compound; symmetry; system; method; remark; result
O-precovered Ru(0001) (0.25 ML, hcp hollows, 2×2 overlayer); -; reaction SiH3(NiPr2) → SiH3* + NiPr2* (dissociative adsorption), 1.01 nm² simulation cell; RPBE//r2SCAN+rVV10; "not checked against measurements; other bonds change too"; reaction energy (from the separated reactants to the product) 1.15 eV
fragmentation of gaseous IrO₂Cl⁺ to IrO₂⁺ and a neutral Cl atom; -; -; ωB97M-V//ωB97X-D3(BJ); not checked against measurements; dissociation energy at 0 K 3.45 eV
amorphous SiO₂ surface bearing 4.1 OH groups per nm²; -; "H2 adsorbed on a full inhibitor layer of pivalic acid (bound by tBuCOOH + OH* → C5H9O2* + H2O; 2.8 per nm²), at a gas pressure of 10 Pa, in a 1.45 nm² simulation cell"; transition-state theory on r2SCAN+rVV10; "this method missed its lab check on layers' densities and losses; one patch of a glass that a learned potential made; the slab has a lower form"; log10 of the equilibrium fractional coverage by the intact molecule, ignoring reactions (250 °C) -7.3
otherwise clean (2×1)-Si(001) with a lone Ge atom right below the active site; -; reaction H* + H* → H2(g) (recombinative desorption) at neighbouring atoms of two dimers in one row (Si-H and Si-H), 2.36 nm² simulation cell; transition-state theory on r2SCAN+rVV10; "this method missed its lab check on barriers; a bare dimer is flat rather than buckled in some state"; "log10 of the rate constant of crossing the barrier in s⁻¹ (400 °C) -2.4; log10 of the rate constant of crossing the barrier in s⁻¹ (600 °C) 1.4; log10 of the rate constant of crossing the barrier in s⁻¹ (800 °C) 3.8; log10 of the rate constant of crossing the barrier in s⁻¹ (1000 °C) 5.4"
amorphous In-Ga-Zn-O (In:Ga:Zn = 2:2:1); -; "O atom (bonded to 2 In and 1 Ga; 3.38 Å from the defect) at interstitial H (charge -1; as H on metal; nearest metals In at 1.8 Å, Ga at 2.7 Å, In at 2.9 Å, Ga at 3.3 Å and Ga at 3.7 Å)"; r2SCAN; "not checked against measurements; a learned potential made the glass; usually not the lowest form at this charge; includes a lasting rearrangement of the glass; without the cell's charged background, about 0.2 eV higher per unit of positive charge; with the core hole its sign may differ"; "initial-state O 1s binding-energy shift (relative to its element's mean in the defect-free film) -0.04 eV; initial-state O 1s binding-energy shift (relative to the same atom without the defect) 0.04 eV"
Al(CH₃)₃ on the mixed aluminum/scandium-terminated Al₃Sc (111) surface; -; -; detailed balance with unit sticking on optB88-vdW//rev-vdW-DF2; the same calculation in rev-vdW-DF2 missed its lab check on binding energies; "log10 of the desorption rate constant in s⁻¹ (200 °C) 6.4; log10 of the desorption rate constant in s⁻¹ (300 °C) 8.3; log10 of the desorption rate constant in s⁻¹ (400 °C) 9.6"
NO(ads) layer on TiSi₂(131) (C54 phase, Si/Ti-term., a < b < c); -; periodic surface cell of 1.11 square nanometres; optB88-vdW//rev-vdW-DF2; "not checked against measurements; lies above a mixture of thinner and denser layers in rev-vdW-DF2"; mean adsorption energy per adsorbate (negative if bound) (4.5 per nm²) -3.11 eV
gas-phase reaction B(OiPr)3 + NH3 → B(NH2)(OiPr)2 + iPrOH; -; -; PBE0-D3(BJ); "not checked against measurements; the barrier from the reactants' complex may be much higher"; "activation enthalpy at 298 K (one step, from separated reactants) 97.3 kJ/mol; activation entropy at 298 K and 1 bar (one step, from separated reactants) -157 J/(mol K)"
rhombohedral LiMo₆S₈; R-3; r2SCAN-relaxed structure; LAK + Boltzmann transport with a constant relaxation time; the same calculation in r2SCAN missed its lab check on Hall coefficients for a constant mean free path; "ordinary weak-field Hall coefficient at 295 K (negative if electron-like) (field along a) 1.99 ×10⁻¹⁰ m³/C; ordinary weak-field Hall coefficient at 295 K (negative if electron-like) (field along c) 2.04 ×10⁻¹⁰ m³/C; ordinary weak-field Hall coefficient at 295 K (negative if electron-like) (averaged over directions) 2.00 ×10⁻¹⁰ m³/C"
adsorbed atomic F on Si-terminated NbSi₂(10-12); -; -; detailed balance with unit sticking on rev-vdW-DF2; this method missed its lab check on binding energies; "log10 of the desorption rate constant in s⁻¹ (200 °C) -39.6; log10 of the desorption rate constant in s⁻¹ (300 °C) -30.1; log10 of the desorption rate constant in s⁻¹ (400 °C) -23.5"
first TS of Si-N bond scission by HCl in aqueous solution (Si(OH)₃-NH₂ cluster model of silicon nitride); -; "3 further explicit waters, etchant at 1 mol/L, its parts already together, associative path; at this point: Si-Cl forms"; ωB97M-V/SMD//B3LYP-D4; -; "Si-N Wiberg bond order (bond to the leaving group) 0.50; intrinsic atomic orbital charge on the central Si 1.82 e; intrinsic atomic orbital charge on the leaving N -0.78 e; Si-Cl Wiberg bond order (forming bond) 0.35"
4H-silicon carbide; -; nickel replacing silicon, lowest-energy configuration for each charge state; HSE06; not checked against measurements; "relaxation volume (charge -2, Fermi level at the valence band top) 4.9 Å³; relaxation volume (charge -2, Fermi level at the conduction band bottom) 4.2 Å³; slope of the formation energy with tensile biaxial strain in the (001) plane (charge -2, Fermi level at the valence band top) -30 meV/%; slope of the formation energy with tensile strain under uniaxial stress along [100] (charge -2, Fermi level at the valence band top) -12 meV/%"